Computed values

| crystal | symmetry | method | E_surf [J/m²] |
|---|---|---|---|
| hexagonal CdMg₃Th₂(213̄0) slab | P6₃/mmc | r2SCAN+rVV10 | 1.24 |